InGaZnO4 (amorphous), O atom (neighbours Zn at 1.88 Å (which has 4 O), Zn at 2.02 Å (4 O), Zn at 2.02 Å (4 O), In at 2.30 Å (4 O); 2.54 Å from the defect) at an O vacancy holding two H (charge 0; as two H on metals; the missing O was bonded to 2 In, 1 Ga and 1 Zn; nearest metals In at 2.1 Å, Zn at 2.2 Å, Ga at 2.3 Å, In at 2.6 Å and Zn at 3.0 Å) by LAK ΔSCF on r2SCAN geometries (remark: not checked against measurements; a learned potential made the glass) => O 1s binding energy relative to the average for oxygen in the defect-free film -0.79 eV
a-Al2O3 on a-InGaZn4O7, O atom (bonded to 2 Zn at 1.94 to 2.00 Å and 2 In at 2.21 to 2.25 Å; 1.4 Å into the amorphous InGaZn4O7 from the interface) in a stack by PBEsol ΔSCF on HSE06 geometries (remark: atoms' shifts narrowly missed their lab check; one small model of the interface) => O 1s core-electron binding energy shift (ΔCEBE), with the a-InGaZn4O7 interior average set to zero 0.24 eV, initial-state ΔBE(O 1s) vs. mean line in the a-InGaZn4O7 interior 0.21 eV, final-state contribution to the O 1s core-level shift relative to the mean line inside the amorphous InGaZn4O7 0.03 eV
TiN(111)/o-Hf0.5Zr0.5O2/TiN(111) capacitor with 5.6 excess O atoms/nm², O atom (bonded to 3 Ti at 2.17 to 2.27 Å and 2 Zr at 2.18 to 2.43 Å; 3.3 Å from the defect's centre; 1.4 Å outside the electrode's outer plane that the polarization points away from) at Cl on O's site (1.6 Å into the orthorhombic Hf0.5Zr0.5O2 from the electrode's outer plane that the polarization points away from) in a stack by LAK ΔSCF on r2SCAN geometries (remark: atoms' shifts narrowly missed their lab check; one small model of the interface; the oxide has a head-to-head domain wall) => defect-induced shift in the O 1s binding energy of the same atom 0.25 eV
clean Ge(100)-p(2×2) surface with asymmetric dimers, O atom (bonded to H and C, and to Ge of the surface) of intact adsorbed MeOH, 0.78 nm⁻² coverage by HSE06 ΔSCF on r2SCAN+rVV10 geometries (remark: not checked against measurements; less sure, as electrons probably drifted into a level that the hole pulls down) => O 1s core-electron binding energy shift (ΔCEBE) relative to O bonded to H and C in an isolated methanol molecule -0.16 eV
non-crystalline In–Ga–Zn oxide with [In]:[Ga]:[Zn] = 3:2:1, O atom (neighbours Ga at 1.80 Å (which has 4 O), In at 2.13 Å (6 O), In at 2.23 Å (5 O), Zn at 2.36 Å (4 O); 2.6 Å from the defect) at an O vacancy holding two H (charge 0; as two H on metals; the missing O was bonded to 2 In and 1 Zn; nearest metals In at 2.0 Å, Zn at 2.3 Å, In at 2.4 Å, Ga at 2.8 Å and Ga at 3.4 Å) by r2SCAN ΔSCF (remark: not checked against measurements; a learned potential made the glass) => O 1s binding energy relative to the average for oxygen in the defect-free film 0.06 eV
non-crystalline In–Ga–Zn oxide with [In]:[Ga]:[Zn] = 10:1:1, O atom (neighbours Zn at 1.92 Å (which has 4 O), In at 2.07 Å (6 O), In at 2.11 Å (6 O)), pristine structure from quench run 3 by r2SCAN ΔSCF (remark: not checked against measurements; a learned potential made the glass) => O 1s binding energy relative to the average for oxygen in the defect-free film -0.53 eV
a-Al2O3 on a-SiO2, O atom (bonded to 3 Al at 1.78 to 1.94 Å; 3.5 Å from the defect's centre; 3.7 Å into the amorphous Al2O3 from the interface) at an O vacancy (charge 0; 4.4 Å into the amorphous Al2O3 from the interface) in a stack by r2SCAN ΔSCF on HSE06 geometries (remark: atoms' shifts narrowly missed their lab check; one small model of the interface; includes a wider rearrangement of the stack; atoms move off their sites) => O 1s chemical shift from the average binding energy in the bulk-like region of the amorphous Al2O3 in the absence of the defect 0.23 eV
bare, unpassivated (10-10) AlN, O atom (in ClMoO2; bonded to Mo, and to Al of the surface) of reacted MoO2Cl2 (split into ClMoO2 (on Al and N) and Cl (on Al)), 1.08 nm⁻² coverage by PBEsol ΔSCF on r2SCAN+rVV10 geometries (remark: not checked against measurements; other products may be lower) => ΔBE(O 1s) vs. O bonded to Mo in MoO2Cl2(g) -3.12 eV
SiO2/Si(001) stack (structure 3), O atom (bonded to 2 Si at 1.62 to 1.63 Å with an angle of 148°; 3.0 Å from the defect's centre; 1.1 Å into the amorphous SiO2 from the interface) at a Si dangling bond (backed by three Si, a model of the Pb1 centre) with added F (charge 0; 0.2 Å into the Si from the interface) in a stack by HSE06 ΔSCF (remark: atoms' shifts narrowly missed their lab check; one small model of the interface) => O 1s chemical shift from the average binding energy in the bulk-like region of the amorphous SiO2 in the absence of the defect -0.74 eV
hydroxylated wurtzite ZnO(0001) with a bridging OH density of 5.6 × 10¹⁴ cm⁻², O atom (in ClMoO2; bonded to Mo, and to Zn of the surface) of the adsorbed product of the step O-H* + MoO2Cl2 → O-MoO2Cl* + HCl, 0.92 nm⁻² coverage by HSE06 ΔSCF on r2SCAN+rVV10 geometries (remark: not checked against measurements; the slab has an unscreened polarization field; the product may have lower forms; less sure, as electrons probably drifted into a level that the hole pulls down) => ΔBE(O 1s) vs. O bonded to Mo in MoO2Cl2(g) -4.83 eV
amorphous HfO2 between Ti3AlC(001) electrodes, O atom (bonded to 1 Si at 1.65 Å and 2 Hf at 2.04 to 2.15 Å; bonded to the added Si; 4.6 Å into the amorphous HfO2 from the electrode's outer plane) at Si on Hf's site (3.2 Å into the amorphous HfO2 from the electrode's outer plane) in a stack by LAK ΔSCF on r2SCAN geometries (remark: atoms' shifts narrowly missed their lab check; one small model of the interface; the stack's own moments are left out) => defect-induced shift in the O 1s binding energy of the same atom 1.56 eV
bixbyite In2O3 (space group Ia-3), Al on In's site next to Si on In's site, charge +1, on the In site with 6 O at 2.18 Å and the In site with 6 O at 2.13 to 2.23 Å, atom: O with 1 Si at 1.69 Å and 2 In at 2.36 to 2.47 Å, 1.7 Å from the defect by r2SCAN ΔSCF (remark: such values missed their lab check) => O 1s core-level shift (CLS) referenced to the ideal bulk crystal 0.78 eV, O 1s initial-state CLS vs. defect-free bulk 0.44 eV, final-state contribution to the O 1s core-level shift relative to the perfect crystal 0.34 eV
pristine Cu(111), O atom (in MoO2; bonded to Mo) of the adsorbed product of the step MoO2Cl* → MoO2* + Cl* (earlier: MoO2Cl2 dissociates at its bond to Cl), 1.14 nm⁻² coverage by RPBE ΔSCF on r2SCAN+rVV10 geometries (remark: not checked against measurements; the product may have lower forms) => ΔEB(O 1s) relative to Mo-bonded O in MoO2Cl2 gas with the surface's pre-adsorption work function added -4.39 eV
amorphous Al2O3 on amorphous In3GaZn2O8, O atom (bonded to 1 Ga at 1.81 Å, 1 Zn at 1.87 Å and 1 In at 2.15 Å; 4.9 Å from the defect's centre; 1.8 Å into the amorphous In3GaZn2O8 from the interface) at an O vacancy (charge 0; 0.1 Å into the amorphous In3GaZn2O8 from the interface) in a stack by r2SCAN ΔSCF on HSE06 geometries (remark: atoms' shifts narrowly missed their lab check; one small model of the interface; not converged with the cell's size) => O 1s chemical shift from the average binding energy in the bulk-like region of the amorphous In3GaZn2O8 in the absence of the defect -0.73 eV
monoclinic gallium oxide, As(O), charge +1, on the O site with 3 Ga at 1.84 to 1.94 Å, atom: O with 1 As at 1.94 Å and 3 Ga at 1.97 to 2.23 Å, 1.9 Å from the defect by r2SCAN ΔSCF (remark: such values missed their lab check) => O 1s BE shift referenced to the same crystallographic site in the pristine host 1.72 eV, O 1s BE shift referenced to the mean over O sites in the pristine host 1.84 eV, initial-state component of the oxygen 1s XPS chemical shift, referenced to the same crystallographic site in the defect-free host 2.30 eV, final-state term of the O 1s CLS (referenced to the equivalent site in the defect-free bulk) -0.58 eV
pristine Mo(110), O atom (bonded to H and C, and to 2 Mo of the surface) of intact adsorbed hexafluoroacetylacetone (enol), 0.89 nm⁻² coverage by RPBE ΔSCF on r2SCAN+rVV10 geometries (remark: not checked against measurements) => core-level O 1s binding-energy shift (relative to O bonded to H and C in gaseous Hhfac, after adding the adsorbate-free surface's work function) -1.95 eV
Al2O3 on Si(001), O atom (bonded to 2 Al at 1.70 Å with an angle of 136°; 3.6 Å into the amorphous Al2O3 from the interface) in a stack by PBEsol ΔSCF on HSE06 geometries (remark: atoms' shifts narrowly missed their lab check; one small model of the interface) => O 1s core-electron binding energy shift (ΔCEBE), with the a-Al2O3 interior average set to zero -1.55 eV, initial-state ΔBE(O 1s) vs. mean line in the a-Al2O3 interior -1.51 eV, final-state contribution to the O 1s core-level shift relative to the mean line inside the amorphous Al2O3 -0.04 eV
wurtzite beryllium oxide (space group No. 186), V(O), charge -2, atom: O with 3 Be at 1.54 to 1.60 Å, 2.9 Å from the defect by PBEsol ΔSCF on r2SCAN geometries (remark: such values missed their lab check) => O 1s core-level shift (CLS) referenced to the ideal bulk crystal -2.67 eV
bare Ir(111), O atom (bonded to C, and to Ir of the surface) of intact adsorbed EtCOOH, coverage 0.98 per nm² by PBEsol ΔSCF on r2SCAN+rVV10 geometries (remark: not checked against measurements) => core-level O 1s binding-energy shift (relative to O bonded to C in gaseous EtCOOH, after adding the adsorbate-free surface's work function) -0.34 eV
(2×2)-O/Ru(0001) (0.25 ML, hcp hollow), O atom (bonded to H and C, and to Ru of the surface; donating an H bond to O) of intact adsorbed MeOH, 0.99 nm⁻² coverage by PBEsol ΔSCF on r2SCAN+rVV10 geometries (remark: not checked against measurements) => core-level O 1s binding-energy shift (relative to O bonded to H and C in gaseous MeOH, after adding the adsorbate-free surface's work function) -0.65 eV
alpha-quartz silica, O(i)-Ge(Si) associate, charge 0, atom: O with 1 O at 1.48 Å and 1 Si at 1.66 Å, part of the defect by r2SCAN ΔSCF (remark: such values missed their lab check) => O 1s core-level shift (CLS) referenced to the ideal bulk crystal 0.86 eV, O 1s initial-state CLS vs. defect-free bulk 1.39 eV, final-state contribution to the O 1s core-level shift relative to the perfect crystal -0.53 eV
bare Rh(111), O atom (bonded to C, and to 2 Rh of the surface) of intact adsorbed acetone, coverage 1.01 per nm² by PBEsol ΔSCF on r2SCAN+rVV10 geometries (remark: not checked against measurements) => core-level O 1s binding-energy shift (relative to O bonded to C in gaseous acetone, after adding the adsorbate-free surface's work function) -1.90 eV
non-crystalline In–Ga–Zn oxide with [In]:[Ga]:[Zn] = 3:1:1, O atom (neighbours Ga at 1.85 Å (which has 4 O), Ga at 1.88 Å (4 O), Zn at 1.93 Å (4 O); 2.44 Å from the defect) at interstitial H (charge -1; as H on metal; nearest metals In at 1.8 Å, Ga at 1.8 Å, In at 3.1 Å, Ga at 3.1 Å and In at 3.4 Å) by HSE06 ΔSCF on r2SCAN geometries (remark: not checked against measurements; a learned potential made the glass; usually not the lowest form at this charge; without the cell's charged background, about 0.2 eV higher per unit of positive charge) => O 1s binding energy relative to the average for oxygen in the defect-free film 0.06 eV
adsorbate-free hexagonal La2O3(0001), surface O atom (bonded to 6 La; 2.1 Å below the surface's top heavy atom; one of 9 alike) by r2SCAN ΔSCF on r2SCAN+rVV10 geometries (remark: its lab check passed, but had no case like this; the substrate's O line converged slowly; a little less sure, as it converged slowly) => O 1s core-level shift with respect to the substrate line -0.25 eV, final-state contribution to the O 1s core-level shift relative to the substrate peak -0.17 eV